First-principles data

rev-vdW-DF2//r2SCAN+rVV10 run on bare Ru(0001) slab, reaction HfCl4 → HfCl3* + Cl* at a full inhibitor layer of 3-hexyne (bound by hexyne → C6H9* + ½ H2; 3.2 per nm²), less one molecule per cell,, 1.57 nm² cell (remark: not checked against measurements) finished: reaction energy before product desorption, relative to the separated reactants = -1.01 eV
r2SCAN+rVV10 run on a-SiO₂ (4.1 OH/nm²), reaction O-H* + MoO2Cl2 → O-MoO2Cl* + HCl at a full inhibitor layer of butyltrihydroxysilane (bound by Si(nBu)(OH)3 + H* → SiC4H11O2* + H2O; 2.8 per nm²), 1.45 nm² cell (remark: not checked against measurements; one patch of a glass that a learned potential made; the slab has a lower form) finished: reaction energy before product desorption, relative to the separated reactants = 0.17 eV
ωB97M-V//r2SCAN+rVV10 run on OH/NH-covered β-Si₃N₄(0001), with 6.0 OH nm⁻² and 6.0 NH nm⁻², reaction O-H* + MoCp2H2 → O-MoH2(C5H5)* + CpH (MoCp2H2 = bis(cyclopentadienyl)dihydridomolybdenum), 1.50 nm² cell (remark: not checked against measurements; the slab has a lower form) finished: reaction energy before product desorption, relative to the separated reactants = 0.11 eV, reaction energy between isolated reactants and isolated products = 1.08 eV, gaseous product desorption energy = 0.96 eV
optB88-vdW//rev-vdW-DF2 run on the reaction Hf(NH)* → HfN* + H* on Hf/N-terminated HfN(100) (remark: this method puts whole depositions too far uphill; the program warned about an electronic state) finished: reaction energy with each species adsorbed separately = -0.09 eV
rev-vdW-DF2//r2SCAN+rVV10 run on otherwise H-covered Si(001)-2×1, with its top two layers of Ge, reaction Cl* + H* → HCl(g) (recombinative desorption) at the two atoms of one dimer (Ge-Cl and Ge-H), 2.36 nm² cell (remark: not checked against measurements) finished: reaction energy with products at infinite separation = 1.73 eV, E_rxn, adsorbed final state, no desorption = 1.47 eV, ΔE_des of the gaseous product = 0.26 eV
rev-vdW-DF2 run on reaction CH₃C(CH₃)O* + O* → CH₃C(CH₂)O* + OH* on the Cu(111) surface (remark: not checked against measurements) finished: reaction energy with each species adsorbed separately = -0.28 eV
RPBE//rev-vdW-DF2 run on reaction Ru(CH3C(CH2)C(CH2)CH2)* → Ru* + CH3C(CH2)C(CH2)CH2* on Ru/Si-terminated CsCl-type RuSi(110) (remark: this method puts whole depositions too far uphill) finished: reaction energy with each species adsorbed separately = 1.49 eV
optB88-vdW//rev-vdW-DF2 run on the reaction AlH(N(CH3)2)* → AlH* + N(CH3)2* on W(110) (remark: this method puts whole depositions too far uphill) finished: reaction energy with each species adsorbed separately = 0.09 eV
rev-vdW-DF2 run on CH₃N(CH)CH₃* dissociation to CH₃N(CH)CH₂* + H* on Ni-terminated δ-Ni₂Si(100) (cell axes ordered b < a < c) (remark: not checked against measurements) finished: reaction energy with each species adsorbed separately = 0.10 eV
rev-vdW-DF2 run on formation of Rh(CH₃C(O)CHC(CH₂)O)(acac)2* + OH* from Rh(acac)3* + O* over Rh(111), acac: acetylacetonate (remark: this method puts whole depositions too far uphill) finished: reaction energy with each species adsorbed separately = -0.91 eV
optB88-vdW//rev-vdW-DF2 run on the reaction Ni(dmap)2* → Ni(CH3N(CH3)CH2C(CH3)O)(dmap)* + H* on Si-terminated NiSi2(111), dmap: 1-dimethylamino-2-propoxide (remark: this method puts whole depositions too far uphill) finished: reaction energy with each species adsorbed separately = -1.55 eV
RPBE//rev-vdW-DF2 run on AlHCl₂(a) → AlHCl(a) + Cl(a) on the Ir(111) facet (remark: this method puts whole depositions too far uphill; a bond is so stretched that an adsorbate may be little more than its pieces) finished: reaction energy with each species adsorbed separately = 0.18 eV
rev-vdW-DF2 run on SiH₂Br₂* → SiH₂Br* + Br* on the Si-terminated TaSi₂(101̄2) surface (remark: not checked against measurements) finished: reaction energy with each species adsorbed separately = -0.79 eV
RPBE//rev-vdW-DF2 run on reaction Al(N(CH3)2)(EtCp)* → Al(N(CH3)2)* + (EtCp)* on Al/Ir-terminated IrAl(110) (remark: this method puts whole depositions too far uphill) finished: reaction energy with each species adsorbed separately = -0.31 eV
rev-vdW-DF2 run on loss of one H atom from adsorbed CH₃OH to the Al/Sc-terminated Al₃Sc(111) surface, leaving CH₃O* and H* (remark: not checked against measurements) finished: reaction energy with each species adsorbed separately = -1.29 eV
RPBE//rev-vdW-DF2 run on reaction CH₃CH* + O* → CH₃C* + OH* on the Mo(321) surface (remark: not checked against measurements) finished: reaction energy with each species adsorbed separately = -0.03 eV